Calculated properties

CuGaVO5 (Pnma) by a study of an altermagnet's splitting in HSE06 (with r2SCAN+U's k-mesh correction) (remark: from a coarse k-mesh) → HSE06-calculated average altermagnetic (AM) splitting of opposite-spin bands 0.010 eV
Zr6MnRu3Ga2O2 (#166) by r²SCAN → K_0 173 GPa
MnFe (#129), (100) slab by r²SCAN → workfunction 3.69 eV
La2VTe5 (#1) by r2SCAN+rVV10 → mean atomic volume 30.0 Å³/atom
Ca2YSe (#129), compare: mixture by RPBE → RPBE equilibrium volume 35.32 Å³/atom, RPBE formation energy -0.827 eV per atom
NiPdO3 (Cmmm), (130) surface by r²SCAN (remark: perhaps lowered by a distortion) → γ_surf 1.49 J/m2
K2Fe2VO5(PO4) (#12) by r2SCAN+U → calculated minimum direct energy gap 2.18 eV
YRhGaSb3 (#64) by r2SCAN+rVV10 → magnetic moment 0.00 μB/atom
B2O3 (#60) by diffusion Monte Carlo on cohesion (with LDA's fixed nodes, against r2SCAN) → diffusion Monte Carlo correction to the cohesive energy -0.03 eV per atom
Mg2Pt2H (Cmce) by GGA-PBEsol → magnetic moment 0.00 μB/atom
CoMn2S3 (R-3m) by r2SCAN+rVV10 → max. atomic moment 4.22 Bohr magnetons, μ_0M 0.00 T, energy by which FM order is favored over the best competing order -94 meV per magnetic atom
Ca2GaNbN4 (I-4) by r²SCAN → E_f -1.10 eV per atom
Co2Be (#139), (103) slab by r²SCAN → γ_surf 2.57 J/m2
LiZn3Sb5 (#215) by r2SCAN+D4 → calculated energy gap 0.00 eV
MgGa2TiO6 (#148) by r²SCAN → ρ 5.14 g/cm^3, energy above the lowest-energy combination of other phases 32 meV/atom, atomisation energy per atom 5.55 eV per atom
RbBi2VO6 (#9) by r2SCAN+rVV10 → E_f -1.96 eV per atom